Computed values

ordered Sn₀.₅Si₄.₅C (P3, trigonal) | MACE-MPA-0 (machine-learned potential) | volume 17.5 Å³/atom